gaseous MoO2(Me-amd)2, name: bis(N,N'-dimethylacetamidinato)dioxomolybdenum; G0W0@ωB97X-D3(BJ)//ωB97X-D3(BJ) (remark: not checked against measurements); binding energy of occupied level 25 (counted from the highest, with levels of like energy grouped) 23.9 eV; binding energy of occupied level 26 (counted from the highest, with levels of like energy grouped) 26.5 eV; binding energy of occupied level 27 (counted from the highest, with levels of like energy grouped) 26.6 eV; binding energy of occupied level 28 (counted from the highest, with levels of like energy grouped) 26.6 eV; binding energy of occupied level 29 (counted from the highest, with levels of like energy grouped) 29.2 eV